DFT results

Ir₆Ta₇(101̄1) surface [R3̄m, No. 166], 4.5 Å thick by HSE03 => D(E) averaged from about 0.2 eV below to about 0.2 eV above E_F 0.866 states/eV per atom
fluorite UO₂, neutral interstitial copper (Cuᵢ), cell size N_atoms = 24 by LDA => net spin magnetization integrated over the cell 14.94 Bohr magnetons, maximum atom-resolved spin moment 1.713 Bohr magnetons
NiB(110) surface [I4₁/amd, No. 141], 5.2 Å thick by r²SCAN => average nearest-neighbor distance 1.917 Å, vertical distance between the film's topmost and bottommost nuclei 4.029 Å, shortest interatomic distance d_min 1.750 Å
ZrBaP₂ [R3̄m, No. 166], neutral barium vacancy defect (VBa), 28-atom supercell, referenced to the pure elements by PET-OMAD-S (machine-learned potential) => formation energy 3.72 eV
Sn4SSe7, Cl substituting for Se (site 7 of 7) in a sheet, 1 in 21 by r²SCAN (remark: doubtful) => vacuum work function 5.09 eV
Sn₂Ru₂LaCa [P4mm, No. 99], substitutional gallium impurity at the tin site (GaSn) (site 2 of 2), site fraction 1/8 by PET-OMat-S (machine-learned potential) => substitution energy E_sub 0.22 eV
NiBa₃N₂O [P4/mmm, No. 123], neutral barium vacancy defect (VBa) (6-fold site), cell size N_atoms = 28 by r²SCAN => average displacement of first-nearest-neighbor atoms away from the defect site 0.190 Å, largest displacement magnitude among host-lattice atoms 0.211 Å
SrAgAl5Ga [P4mm] by PBEsol => polycrystalline longitudinal sound velocity 5.177 km s⁻¹, v_t (polycrystal) 2.795 km s⁻¹, θ_D from the mean sound velocity 342.4 K
ScRuNiSi2 [I-4m2], (100) surface, 11.5 Å film by HSE12s => D(E) averaged from about 0.2 eV below to about 0.2 eV above E_F 0.343 states/eV per atom
Al₅In₂P₃Sb₄ [R3m, No. 160] by r²SCAN => unit-cell parameter a 4.233 Å, c lattice constant 72.91 Å
Ni₇Ir₃ [C2/m, No. 12], neutral nickel vacancy defect (VNi) (site 2 of 4), 30-site supercell, μ_Ir at the Ir-rich limit by PBEsol => formation energy 1.90 eV
SnCs₂Cl₆(101̄0) surface [P3̄m1, No. 164], 6.2 Å thick by HSE06 => electron affinity (EA) 2.82 eV
Hg₂Nb₃ [I4/mmm, No. 139] by HSE06 => computed band-gap energy 0.00 eV
Cd2Hg2ZnS5 [Cm] by optB88-vdW => effective mass of electrons 0.06 m_0
RhKTe₂(101̄0) surface [P3̄m1, No. 164], 17.7 Å thick by LDA (remark: doubtful: it includes the strain energy of another functional's geometry) => surface energy σ 0.53 J/m²
PtMn₃(311) surface [Pm3̄m, No. 221], 6.5 Å thick by HSE06 (remark: doubtful: the result may owe much to the strain of another method's geometry) => D(E) averaged from about 0.2 eV below to about 0.2 eV above E_F 0.329 states/eV per atom, spin polarisation near the Fermi level -21.32 %, maximum atom-resolved spin moment 4.388 Bohr magnetons
Ru₂La₃ [R3̄c, No. 167], neutral interstitial argon (Arᵢ), cell size N_atoms = 30 by HSE06 (remark: doubtful: the cells may differ in a second way, such as a distortion that only some of them made, so their differences needn't come from the stated change) => D(E) averaged from about 0.4 eV below to about 0.4 eV above E_F 0.447 states/eV per atom
W₃TaS₈ [Imm2, No. 44] by GFN1-xTB (tight binding) => D(E) averaged from about 0.4 eV below to about 0.4 eV above E_F 0.350 states/eV per atom
In6Al2P5Sb3 [Pm], Ga substituting for In (site 5 of 6), 1 in 12 by HSE06 => substitution energy E_sub 0.10 eV
Co4PdAl5 [P4/mmm], (110) surface, 7.9 Å film by PBEsol => average nearest-neighbor distance 2.436 Å, vertical distance between the film's topmost and bottommost nuclei 6.201 Å, shortest interatomic distance d_min 2.372 Å
W3MoS4Te4 [Cm] by HSE06 => computed band-gap energy 1.44 eV
V₂MnBaK₂O₈ [P3̄m1, No. 164] by B3LYP => computed width of the largest electronic gap close to E_F 4.290 eV, computed electronic gap between occupied and empty levels 4.290 eV, maximum atom-resolved spin moment 4.408 Bohr magnetons
Cd₂ZnCuSc₃Si₂ [Amm2, No. 38] by WC => D(E) averaged from about 0.4 eV below to about 0.4 eV above E_F 0.378 states/eV per atom
AlPd₄La [Cmmm, No. 65] by BLYP => D(E) averaged from about 0.4 eV below to about 0.4 eV above E_F 0.359 states/eV per atom
Ga₇PAs₅Sb [P1, No. 1], substitutional silicon impurity at the gallium site (SiGa) (site 3 of 7), site fraction 1/14 by r²SCAN => unit-cell parameter a 4.085 Å, b-axis lattice constant 6.962 Å, c lattice constant 11.98 Å, mean dopant–neighbour distance over the 4 closest atoms 2.361 Å, ΔV_atom/V_atom 0.081 %
SnHf₂Se₆ [P3̄1m, No. 162], sheet, 2 layers thick by r2SCAN+D3(BJ) => electron affinity (EA) 5.69 eV
CoTa₄P [P4/mcc, No. 124], substitutional tellurium impurity at the phosphorus site (TeP), site fraction 1/4 by r2SCAN+rVV10 => D(E) averaged from about 0.4 eV below to about 0.4 eV above E_F 0.619 states/eV per atom
GaCr₂C MAX phase, substitutional cobalt impurity at the chromium site (CoCr), site fraction 1/16 by PBEsol => unit-cell parameter a 2.836 Å, c lattice constant 12.35 Å, mean dopant–neighbour distance over the 3 closest atoms 1.932 Å, ΔV_atom/V_atom 0.069 %
GaTi₂C MAX phase, substitutional chlorine impurity at the carbon site (ClC), site fraction 1/8 by r2SCAN+SOC (remark: doubtful) => substitution energy E_sub 1.75 eV
Al₂Ga₂P₃Sb [Pm, No. 6] by MN15-L => computed width of the largest electronic gap close to E_F 0.742 eV, computed electronic gap between occupied and empty levels 0.742 eV
Hf2TaPt9 [P4/mmm], neutral Hf vacancy, 24-atom cell by r²SCAN => D(E) averaged from about 0.4 eV below to about 0.4 eV above E_F 0.380 states/eV per atom
Ge7S3Se4 [Cm], neutral H interstitial, 42-atom cell, from the pure elements by HSE06 (remark: doubtful: it includes the strain energy of another functional's geometry) => formation energy 1.66 eV